DFT results

| Crystal | System | Method | Remark | E(TS) − E(separated reactants) [eV] | Reverse energy barrier from the product state before desorption [eV] |
|---|---|---|---|---|---|
| SiO₂(101) (α-cristobalite, 4.9 single silanols/nm²) | reaction O-AlCl2* + OH → O-AlCl(OH)* + Cl (ligand's substitution by a radical; following O-H* + AlCl3 → O-AlCl2* + HCl; the grafted Al is bonded to one O and one OH of the surface), slab area 1.63 nm² per cell | RPBE//r²SCAN+rVV10 | not checked against measurements | -0.61 | 0.17 |